Calculated properties

rhombohedral Ba4As2BrI (R-3m, No. 166) / HSE06 / calculated band-gap energy: 1.87 eV
tetragonal LuInOSe2 (P4/nmm, No. 129) / PBEsol / lowest optical-branch frequency at the BZ center (negative for an imaginary mode): 23.13 cm⁻¹
AuCuInGaTe4 (I-4) / r2SCAN / volume per atom: 30.2 Å3/atom
tetragonal Au2Zn (I4/mmm, No. 139) / optB88-vdW / DOS within ~0.2 eV of E_F: 0.269 states/eV per atom / mean carrier speed at the Fermi energy: 11.61 10⁵ m/s
tetragonal ZrPd5Ga (P4/mmm, No. 123) / PBEsol / volume per atom: 15.8 Å3/atom
RuCoAl (Cmcm) / PBEsol / ΔH_f: -0.17 eV atom⁻¹
trigonal CdSbP (P3m1, No. 156) / HSE06 / DOS within ~0.2 eV of E_F: 0.328 states/eV per atom
trigonal W2Mo2SSe7 (P3m1, No. 156) / HSE06 (remark: doubtful: it includes the strain energy of another functional's geometry) / ΔH_f: -0.70 eV atom⁻¹
rhombohedral CaIrCuZn (R3m, No. 160) / MACE-MPA-0 (machine-learned potential) (remark: without LO-TO splitting) / maximum zone-center phonon frequency (no LO-TO splitting): 223 cm⁻¹
SC16 GaAs (Pa-3), +1.5% biaxial strain in the (111) plane / r2SCAN (remark: doubtful: differences from other cells or methods may come from unequal k-meshes, smearings or other settings) / lowest optical-branch frequency at the BZ center (negative for an imaginary mode): 70.61 cm⁻¹
Cs4Au2HCl (P2/m) / PET-OMat-S (machine-learned potential) / bulk modulus K: 9 GPa
Sr2NCl (P63/mmc) / PBEsol / calculated band-gap energy: 1.92 eV